Computed values

* Zn$_3$Si$_2$O$_7$ in P2$_1$: r²SCAN shear modulus G 33 GPa, Young's modulus (Y) 86 GPa
* cerium thorium oxide CeThO$_4$ in R$\bar{3}$m, temperature: 300: Boltzmann equation in r²SCAN lattice thermal conductivity (κ$_{xx}$ + κ$_{yy}$ + κ$_{zz}$)/3 at 300 K (r2SCAN, BTE) 9.64 W/m-K, smallest principal value of the lattice thermal conductivity tensor at 300 K calculated with the r²SCAN functional 9.40 W/m-K, lattice thermal conductivity anisotropy ratio κ$_{max}$/κ$_{min}$ at 300 K (BTE, r2SCAN) 1.05, mean phonon Γ/ω at 300 K (r2SCAN BTE) 2.33 %, wave-like tunneling fraction of the lattice thermal conductivity at 300 K from the Boltzmann transport equation with r2SCAN 5.30 %
* Be2BAsSeS in P3m1: r²SCAN cell volume per atom 15.1 Å3/atom
* tetragonal As$_2$O$_5$: HSE enthalpy of formation -1.12 eV/atom; vs experiment: As2O5 (orthorhombic, P212121): formation enthalpy = -924.9 kJ/mol (298.15 K)
* RuTeSe in P213, element: Te: r²SCAN+rVV10, harmonic min ω$_{opt}$(Γ) (r2SCAN, < 0 if imaginary) 117 cm-1, highest optical phonon frequency at the Gamma point calculated with r2SCAN without LO/TO splitting 258 cm-1, lowest wavenumber of the cell-doubling phonons calculated with r2SCAN (negative if imaginary) 76 cm-1, most negative vibrational frequency with the r2SCAN meta-GGA (0 if all frequencies are real) 0 cm-1, highest phonon frequency calculated with r2SCAN 284 cm-1, mode-averaged phonon frequency ω$_{avg}$ from the r2SCAN meta-GGA 186 cm-1
* Ge8Te7Se in R3m: r²SCAN+D4 calculated Kane energy E$_P$ of the lowest direct interband transition 1.15 eV
* LiAsO$_3$ in R3c: r²SCAN net magnetic moment μ 0.00 Bohr magnetons per atom
* ordered Cs$_{0.5}$K$_{0.5}$AlO$_2$ in Pca2$_1$: r²SCAN enthalpy of formation -2.78 eV/atom
* LaThSc2Sb4 in R-3m, (01-18) surface: r²SCAN work function Φ 3.70 eV
* pseudowollastonite (CaSiO3) in C2/c, (113) surface: r²SCAN (remark: may be polar) surface energy γ 1.01 J m⁻²
* Al$_7$O$_3$N$_5$ in R3m, (11$\bar{2}$0) surface: r²SCAN surface energy γ 2.25 J m⁻²
* sodium indium germanide Na$_2$In$_3$Ge$_3$ in P6$_3$cm, (0001) surface: r²SCAN surface energy γ 0.52 J m⁻²
* Cs-Ag compound Cs$_3$Ag in P$\bar{6}$m2, non-spin-polarized: r²SCAN cell volume per atom 92.4 Å3/atom
* LiNiCr(PO4)2 in Pc: r²SCAN+U (remark: the magnetic order is undecided) net magnetic moment μ 0.08 Bohr magnetons per atom
* thallium gallium aluminum oxide TlGa$_8$Al$_3$O$_{17}$ in R3m, non-spin-polarized: r²SCAN K$_0$ 162 GPa
* AgCuBeSnTe4 in I-4: HSE06+D3 enthalpy of formation -0.22 eV/atom